First-principles data

compound & symmetry & theory & remark & result \\
\hline
Sr4GaON3 & Pbca & r2SCAN & - & elastic stiffness constant C11 100 GPa; elastic stiffness constant C12 46.1 GPa; elastic stiffness constant C13 44.8 GPa; elastic stiffness constant C22 127 GPa; elastic stiffness constant C23 49.6 GPa; elastic stiffness constant C33 128 GPa \\
Mg4GaSn3 & Pmm2 & r2SCAN & elastically unstable & elastic stiffness constant C44 -5.3 GPa; elastic stiffness constant C55 -8.9 GPa; elastic stiffness constant C66 15.8 GPa \\
clinopyroxene CaFeGe2O6 & - & r²SCAN+U & - & elastic stiffness constant C11 205 GPa; elastic stiffness constant C12 80.1 GPa; elastic stiffness constant C13 75.7 GPa; elastic stiffness constant C22 139 GPa; elastic stiffness constant C23 67.6 GPa; elastic stiffness constant C33 214 GPa \\
Fe2Pd8Sn & C2/m & r2SCAN & - & elastic stiffness constant C11 252 GPa; elastic stiffness constant C12 149 GPa; elastic stiffness constant C13 117 GPa; elastic stiffness constant C22 212 GPa; elastic stiffness constant C23 143 GPa; elastic stiffness constant C33 251 GPa \\
Li2B3O4F3 & P212121 & r2SCAN & - & elastic stiffness constant C44 33.1 GPa; elastic stiffness constant C55 15.1 GPa; elastic stiffness constant C66 9.3 GPa \\
C6H6N4O3Pb & P-1 & r²SCAN+rVV10 & - & elastic stiffness constant C45 2.0 GPa; elastic stiffness constant C46 0.0 GPa; elastic stiffness constant C56 -1.8 GPa \\
Ag5Al4 & P-1 & r2SCAN & - & elastic stiffness constant C44 50.9 GPa; elastic stiffness constant C55 45.4 GPa; elastic stiffness constant C66 40.3 GPa; elastic stiffness constant C14 -0.3 GPa; elastic stiffness constant C15 6.8 GPa; elastic stiffness constant C16 1.7 GPa \\
PtSiSb & Pbca & r2SCAN & - & elastic stiffness constant C44 73.1 GPa; elastic stiffness constant C55 70.0 GPa; elastic stiffness constant C66 87.1 GPa \\
Sc3HfZr2N6 & C2/m & r2SCAN & - & elastic stiffness constant C44 181 GPa; elastic stiffness constant C55 180 GPa; elastic stiffness constant C66 180 GPa; elastic stiffness constant C15 -8.9 GPa; elastic stiffness constant C25 9.6 GPa; elastic stiffness constant C35 1.0 GPa \\
Ba2YPaO6 & C2/m & r2SCAN & - & elastic stiffness constant C11 210 GPa; elastic stiffness constant C12 74.4 GPa; elastic stiffness constant C13 93.7 GPa; elastic stiffness constant C22 200 GPa; elastic stiffness constant C23 84.1 GPa; elastic stiffness constant C33 215 GPa \\
CaRu2SiAs & I4mm & r2SCAN & - & elastic stiffness constant C11 242 GPa; elastic stiffness constant C12 95.9 GPa; elastic stiffness constant C13 72.1 GPa; elastic stiffness constant C33 151 GPa; elastic stiffness constant C44 61.9 GPa; elastic stiffness constant C66 112 GPa \\
Mg6PtSn2 & Immm & r2SCAN & - & elastic stiffness constant C44 14.7 GPa; elastic stiffness constant C55 17.7 GPa; elastic stiffness constant C66 21.2 GPa \\
ordered Sc2CTe0.5Se0.5 & P-6m2 & r2SCAN & - & elastic stiffness constant C11 212 GPa; elastic stiffness constant C12 64.2 GPa; elastic stiffness constant C13 65.7 GPa; elastic stiffness constant C33 221 GPa; elastic stiffness constant C44 80.0 GPa \\
Pb2O3 & Pnma & r2SCAN & - & elastic stiffness constant C11 186 GPa; elastic stiffness constant C12 90.6 GPa; elastic stiffness constant C13 102 GPa; elastic stiffness constant C22 185 GPa; elastic stiffness constant C23 103 GPa; elastic stiffness constant C33 174 GPa \\
Sc2AuIn & P4/mmm & r2SCAN & - & elastic stiffness constant C11 122 GPa; elastic stiffness constant C12 65.4 GPa; elastic stiffness constant C13 77.4 GPa; elastic stiffness constant C33 112 GPa; elastic stiffness constant C44 55.5 GPa; elastic stiffness constant C66 53.6 GPa \\
MnPF & P-1 & r2SCAN & - & elastic stiffness constant C44 18.8 GPa; elastic stiffness constant C55 45.2 GPa; elastic stiffness constant C66 24.9 GPa; elastic stiffness constant C14 -12.2 GPa; elastic stiffness constant C15 -9.9 GPa; elastic stiffness constant C16 -2.6 GPa \\
ZrTa2Ru & Immm & r2SCAN & - & elastic stiffness constant C11 341 GPa; elastic stiffness constant C12 154 GPa; elastic stiffness constant C13 105 GPa; elastic stiffness constant C22 340 GPa; elastic stiffness constant C23 133 GPa; elastic stiffness constant C33 308 GPa \\
ordered Hf0.2Ti0.8Se2 & P-3m1 & r²SCAN+rVV10 & - & elastic stiffness constant C11 120 GPa; elastic stiffness constant C12 26.7 GPa; elastic stiffness constant C13 11.6 GPa; elastic stiffness constant C33 38.7 GPa; elastic stiffness constant C44 13.1 GPa; elastic stiffness constant C14 -3.8 GPa \\
YMg5Rh & Cmcm & r2SCAN & - & elastic stiffness constant C44 27.7 GPa; elastic stiffness constant C55 55.4 GPa; elastic stiffness constant C66 35.4 GPa \\
Ti2IrTe6 & C2/m & r²SCAN+rVV10 & - & elastic stiffness constant C46 3.1 GPa \\
Pr3CCl5 & C2/c & r²SCAN+rVV10 & - & elastic stiffness constant C44 27.7 GPa; elastic stiffness constant C55 9.6 GPa; elastic stiffness constant C66 11.8 GPa; elastic stiffness constant C15 -1.9 GPa; elastic stiffness constant C25 3.1 GPa; elastic stiffness constant C35 -0.8 GPa \\
Ti4Ir2Zn3 & C2/m & r2SCAN & elastically unstable & elastic stiffness constant C11 247 GPa; elastic stiffness constant C12 125 GPa; elastic stiffness constant C13 108 GPa; elastic stiffness constant C22 238 GPa; elastic stiffness constant C23 101 GPa; elastic stiffness constant C33 147 GPa \\
Mn2Ga2S5 & P-3m1 & r²SCAN+rVV10 & - & elastic stiffness constant C11 116 GPa; elastic stiffness constant C12 43.2 GPa; elastic stiffness constant C13 18.7 GPa; elastic stiffness constant C33 61.4 GPa; elastic stiffness constant C44 15.9 GPa; elastic stiffness constant C14 1.5 GPa \\
copper pyrovanadate (Cu2V2O7) & C2/c & r2SCAN & - & elastic stiffness constant C11 84.2 GPa; elastic stiffness constant C12 22.3 GPa; elastic stiffness constant C13 41.0 GPa; elastic stiffness constant C22 212 GPa; elastic stiffness constant C23 74.5 GPa; elastic stiffness constant C33 208 GPa \\